DFT results

compound & symmetry & case & method & remark & result \\
\hline
ZrO$_{2}$:La,Al (P21/c monoclinic), La on 3.12% and Al on 3.12% of cation sites, compensating vacancies on 1.56% of O sites & - & zero stress, one Zr$_{30}$LaAlO$_{63}$ special quasirandom structure (SQS) & r2SCAN+rVV10 & - & monoclinic angle 98.8 degrees; volume per cation site 35.16 Å³ \\
gaseous H2S2⁺ & - & doublet, cation of: disulfane & ωB97X-D3(BJ) & - & zero-point energy 0.522 eV \\
gas-phase reaction HfCl4 + cyclo[OSiH2OSiH2] → Hf(OSiH2OSiH2Cl)Cl3 & - & second reactant: a molecular model of a siloxane ring of two Si; surface modeled: silica & ωB97X-D3(BJ) & - & activation entropy at 298 K and 1 bar (from separated reactants, singlet path) -154.0 J/(mol K); zero-point contribution to the activation enthalpy (from separated reactants, singlet path) 3.4 kJ/mol \\
dissociation of adsorbed OH into H* and O* on Ru(10-15) at an O precoverage of 8.9 nm⁻² & - & lateral cell area: 1.35 nm² & RPBE//rev-vdW-DF2 & the barrier may be too high, as the path starts above the reactants' lowest state; the layer rearranges into a higher form than its reference, and a lower one may exist; the search may have missed a lower arrangement of the layer & energy of the transition state less that on the clean surface, both relative to the gas 1.26 eV \\
O_i defect in amorphous In-Ga-Zn oxide, cation ratio In:Ga:Zn = 3:1:1 & - & at a site where it rests at charge 0 as a peroxide ion, with O bonded to Zn at 1.96 Å, In at 2.22 Å, In at 2.26 Å, and O bonded to Ga at 2.03 Å, Zn at 2.05 Å, In at 2.59 Å & HISS & a learned potential made the glass; not checked against measurements, and a related check on crystals missed; a single hole may be bound too weakly; one site in one model; a lower form of another sort isn't counted & effective correlation energy U -0.56 eV \\
aqueous-phase ligand substitution step [TiO(H$_{2}$O)$_{5}$]²⁺ + H$_{4}$SiO$_{4}$ ⇄ [Ti(H$_{3}$SiO$_{4}$)(OH)(H$_{2}$O)$_{4}$]²⁺ + H$_{2}$O & - & ligand, in any protonation state: silicate & ωB97M-V/SMD//B3LYP-D4 with 12 explicit outer waters & not checked against measurements, and ωB97M-V/SMD's mean absolute error on binding constants is 1.8 log units & log10 of the equilibrium constant at 25 °C 2.6; standard Gibbs energy of reaction at 25 °C -14.7 kJ/mol \\
surface reaction CHCHCCHCHC_ads → CHCCHCHC_ads + CH_ads over Ni(111) & - & - & RPBE//rev-vdW-DF2 & the barrier may be too low, as DFT didn't follow the whole path & activation barrier from the adsorbed reactant 0.72 eV \\
indium gallium oxide (amorphous, 1 In per 2 Ga) & - & O atom (bonded to 3 Ga; 3.60 Å from the defect) at an O vacancy holding one H (charge +1; as H on metal; the missing O was bonded to 4 Ga; nearest metals Ga at 1.8 Å, Ga at 2.0 Å, Ga at 2.2 Å, Ga at 2.2 Å and Ga at 3.3 Å) & r²SCAN & not checked against measurements; a learned potential made the glass; without the cell's charged background, about 0.2 eV higher per unit of positive charge; with the core hole its sign may differ & initial-state O 1s binding-energy shift (relative to its element's mean in the defect-free film) 0.62 eV; initial-state O 1s binding-energy shift (relative to the same atom without the defect) 0.13 eV \\
ordered Hf$_{0.5}$Zr$_{0.5}$O$_{2}$ & #7 & point defect Al$_{\mathrm{Zr}}$, polar orthorhombic phase, Hf and Zr in alternate (001) planes, charge +1, spin 1, about C1 symmetry, nucleus: Zr with 7 O at 2.00 to 2.51 Å, 2.51 Å from the atom with the most spin & PBEsol on HSE06 geometries & a lower, rearranged state exists & quadrupole coupling eQVzz/h of ⁹¹Zr -35.4 MHz; net spin on the atom (in its Voronoi cell) -0.007 electrons \\
aqueous cleavage of the Si-O bond of Si(OH)3-OH by HF with HCl & - & reactants plus 3 explicit H2O, preformed etchant complex conc. 1 M, associative mechanism & ωB97M-V/SMD//B3LYP-D4 & this method missed its lab check & Gibbs energy of the reactant complex relative to the separated reactants (25 °C) 11.8 kJ/mol; Gibbs energy of the first transition state relative to the separated reactants (Si-F forms and H transfer, 25 °C) 55.8 kJ/mol; Gibbs energy of the first intermediate relative to the separated reactants (adduct, 25 °C) 33.0 kJ/mol; Gibbs energy of the second transition state relative to the separated reactants (2 H transfers, 25 °C) 41.0 kJ/mol; Gibbs energy of the second intermediate relative to the separated reactants (adduct, 25 °C) 14.1 kJ/mol; Gibbs energy of the third intermediate relative to the separated reactants (adduct, 25 °C) 11.3 kJ/mol \\
gallium zinc oxide (amorphous, 5 Ga per 1 Zn) & - & O atom (bonded to 2 Ga and 1 Zn at 1.85 to 2.12 Å), defect-free, melt-quenched sample 1 & HSE06 on r2SCAN geometries & such values missed their lab check; a learned potential made the glass & quadrupole coupling C_Q of ¹⁷O 5.82 MHz \\
Zr$_{3}$Al & #221 & point defect Al$_{\mathrm{i}}$, most favourable hollow-site position identified, excluding dumbbell configurations & RPBE + dilute-defect thermodynamics & not checked against measurements & effective (Arrhenius) formation energy at 300 °C (stoichiometric crystal) 3.68 eV; effective (Arrhenius) formation energy at 300 °C (0.2 at.% excess Al) 3.09 eV; effective (Arrhenius) formation energy at 300 °C (0.2 at.% excess Zr) 4.28 eV \\
a-Al$_{2}$O$_{3}$ with OH coverage of 7.2 nm⁻² & - & surface Al atom (bonded to 4 O, and to O of the adsorbate; 1.6 Å below the adsorbate-free surface's top heavy atom) beside intact adsorbed Hf(OMe)4, adsorption density 0.90 nm⁻² & HSE06 ΔSCF on r2SCAN+rVV10 geometries & its lab check passed, but had no case like this; one small patch, and a learned potential made the glass; the surface is metastable, as it has a lower form; partly dissociated, with a bond stretched by over 18%; its calibration, in a metal, may not carry over; a bond of the surface opens & core-level Al 2p3/2 binding energy (from the vacuum level of the adsorbate-free surface, calibrated to one measured line) 79.58 eV \\
the gas-phase dissociative electron attachment e⁻ + RhCl2Br → RhClBr⁻ + Cl & - & - & r2SCAN-D4//ωB97X-D3(BJ) & not checked against measurements; a ground state's spin is unsure & thermochemical threshold energy at 0 K -0.85 eV \\
bulk CuCl2 & C2/m & etch reaction CuCl2(s) + N2H4(g) → CuCl2(N2H4)(g) & HSE06-D3(BJ)//r2SCAN+rVV10 & only r2SCAN+rVV10 has a lab check's verdict & overall reaction energy per atom removed 0.64 eV \\
In-Ga-Zn oxide (amorphous, 2:1:1 metal atomic ratio) & - & In atom (with a share of the trapped electrons; neighbours O at 2.10, 2.11, 2.13 and 2.54 Å; nearest metal In at 2.98 Å; 1.7 Å from the defect) at an O vacancy (charge 0; the missing O was bonded to 4 In; nearest metals In at 1.7 Å, In at 1.9 Å, In at 2.4 Å, In at 2.7 Å and In at 3.6 Å) & LAK ΔSCF on r2SCAN geometries & not checked against measurements; a learned potential made the glass & core-level In 3d binding-energy shift (relative to its element's mean in the defect-free film) -0.36 eV \\
P substituting for Ni at the coincidence interface of NiAl(110) with O-terminated α-quartz SiO2(0001) & - & one solute atom per 1.74 nm², matched at 15:8 surface cells, rotated by 30°, SiO2 strained by 2.9% and 0.8% & r²SCAN & not checked against measurements; an idealized interface, with no sites tried inside the SiO2; the partner has distorted; the fracture surfaces are metastable; the conductor would break within itself first; the bare oxygen-rich face may have a lower form & free-surface segregation energy from a substitutional site in bulk NiAl (negative if bound) (solute on the NiAl fracture surface) -4.04 eV \\
the 180° domain wall on (11-20) in wurtzite Al0.583Sc0.417N & - & the armchair inversion boundary, one random arrangement of 240 sites & r2SCAN+rVV10 & not checked against measurements & wall energy 182 mJ/m²; mean barrier for the wall to move one step, held flat 139 mJ/m² \\
electron-impact ion-pair formation from gas-phase ZrOBr giving ZrO⁺ and Br⁻ & - & - & PBE0-D3(BJ)//ωB97X-D3(BJ) & not checked against measurements & thermochemical threshold energy at 0 K 7.70 eV \\
SiO2 & P3121 & α-quartz structure, in shear on (0001) along [-12-10], other stresses relaxed & HSE06 on r2SCAN geometries & the indices depend on the axes' setting, which may be turned 180° about c from the usual one; past the first instability in r2SCAN; on a coarse k-mesh that may miss the band edges & band gap (at r2SCAN's highest stress) 7.41 eV \\
HfO2 & Pca21 & La on Hf's site & r2SCAN with HSE06 band edges + a polaron self-interaction correction & a charge may not be stable; such peaks were too low in GaN; this method missed its lab check on levels & emission peak if radiative (electron capture at charge 0) 4.06 eV \\
NiSi (MnP-type), (110) twin boundary, Sn on Ni site & - & 1 solute atom per 0.68 nm² & r²SCAN & not checked against measurements; the fracture surfaces are metastable & Rice-Wang change in the work of separation per solute atom (negative if embrittling) (solute left where the cleavage finds it) -3.73 eV; change in the work of separation per area (solute left where the cleavage finds it) -0.88 J/m²; free-surface segregation energy from a substitutional site in bulk NiSi (negative if bound) (solute left where the cleavage finds it) -4.53 eV \\
In-Ga-Zn oxide (amorphous, 1:2:1 metal atomic ratio) & - & Ga atom (bonded to 4 O at 1.83 to 1.91 Å) (the lower in coupling of 2 such), defect-free, melt-quenched sample 3 & r2SCAN with semicore states & such values missed their lab check; a learned potential made the glass & quadrupole coupling C_Q of ⁷¹Ga 20.7 MHz \\
HO$_{2}$⁻-induced Ga–O scission in Ga(OH)$_{2}$(H$_{2}$O)-OGa(OH)$_{2}$(H$_{2}$O) (a cluster mimicking Ga$_{2}$O$_{3}$) in aqueous medium via a pathway that preserves the reagent's O–O bond & - & 3 additional explicit waters, etchant concentration 1 mol L⁻¹, via initial coordination of the entering ligand to the metal, not the lowest route located & LC-ωPBE-D3(BJ)/SMD//B3LYP-D4 & this method missed its lab check; the metal has fewer neighbors than in many solids, so may react far more easily than its film; the metal may hold too few waters; ωB97M-V's barriers on metals are below measured ones; forms with a further bridge, which can be much lower, were left out & Gibbs energy barrier at 25 °C (largest rise from the reactants or any minimum reached first) 48.4 kJ/mol \\
bare Ru(0001) versus amorphous SiO2 with 4.1 OH per nm² & - & initial uptake of pentakis(dimethylamido)tantalum after the inhibitor acetylacetone (enol) (100 Pa; a full layer wherever it stays), precursor at 10 Pa & transition-state theory on rev-vdW-DF2//r2SCAN+rVV10 (no better than guessing on published processes) & this method missed its lab check on sticking probabilities; first steps on ideal surfaces, not a film's selectivity; one patch of a glass that a learned potential made; the slab has a lower form; this approach missed its lab check on selectivity; uptake on Ru(0001) is rough & log10 of the uptake rate on Ru(0001) over that on SiO2 (150 °C) -10.5; log10 of the uptake rate on Ru(0001) over that on SiO2 (250 °C) -10.5; log10 of the uptake rate on Ru(0001) over that on SiO2 (350 °C) -10.5 \\
cubic BAs & - & point defect Cr$_{\mathrm{i}}$ & r2SCAN with HSE06 band edges & a lower state may be missing; a further charge may be stable & lowest stable charge 0.00 e \\
SnTaS$_{2}$ & #194 & structure optimized with r2SCAN & LAK + Boltzmann transport with a constant mean free path & the same calculation in r2SCAN missed its lab check; may not be converged; so anisotropic that a polycrystal's value can lie far from the mean & apparent carrier density from the size of the mean Hall coefficient at 295 K 3.73 ×10²² cm⁻³; Hall mobility at 295 K per nm of mean free path 0.727 cm²/(V s) \\
GeAsSe & #52 & point defect F$_{\mathrm{Se}}$ & HSE06 & - & distance from the F atom to its nearest neighbour, Ge (charge +1) 1.92 Å; displacement of the F atom from the lattice site (charge +1) 0.82 Å; distance from the F atom to its nearest neighbour, Ge (charge 0) 1.82 Å; displacement of the F atom from the lattice site (charge 0) 0.80 Å; distance from the F atom to its nearest neighbour, Ge (charge -1) 1.85 Å; displacement of the F atom from the lattice site (charge -1) 1.07 Å \\
MgAl$_{2}$O$_{4}$ with an amorphous structure & - & reaction Mg-O + H2O → Mg-OH + H-O of one molecule with one Mg-O bond, at one 2.14 Å bond picked for a low product, with the attacked Mg bonded to 5 O, and the leaving O to 2 Al and 2 Mg at angles of 106°, 116° and 130° to the bond, at the transition state & r2SCAN+rVV10 & a learned potential made the glass; other bonds change too & imaginary wavenumber with the rest of the glass held still 105 cm-1; distance from the attacked Mg to the leaving O 3.53 Å; distance from the attacked Mg to the molecule's O 2.08 Å; distance from the molecule's O to the transferred H 1.00 Å; distance from the leaving O to the transferred H 1.89 Å \\
gaseous CHI & - & name: iodomethylene & B2GP-PLYP-D3(BJ)//ωB97X-D3(BJ) & not checked against measurements & anion vertical detachment energy 1.87 eV \\
wurtzite Al$_{0.75}$Sc$_{0.25}$N(0001) thin-film capacitor with its top and bottom Ni(111) electrodes shorted together & - & t$_{FE}$ = 8 cation layers, ordered alloy (minority-cation zigzag chains), Ni (fcc) strained to the FE, abrupt interfaces, single domain & RPBE on r2SCAN+rVV10 geometries & the same calculation in r2SCAN+rVV10 missed its lab check; includes any change in the interface's bonding & change in the electron barrier on polarization switching (pointing away from the electrode minus toward it) -0.29 eV \\
an isolated pair of neutral Br and Kr atoms & - & lowest electronic state found, relative to the separate atoms & scalar-relativistic r2SCAN & not checked against measurements & interaction energy (1.3 Å apart) 53.68 eV; interaction energy (1.4 Å apart) 37.11 eV; interaction energy (1.5 Å apart) 26.14 eV; interaction energy (1.6 Å apart) 18.70 eV; interaction energy (1.8 Å apart) 9.349 eV; interaction energy (2 Å apart) 4.547 eV \\